DFT results

r²SCAN+D3(BJ) predicts that a neutral H interstitial in Hf4ZnN2 (P21/m) (28-atom cell, from the pure elements) has a formation energy of -0.65 eV.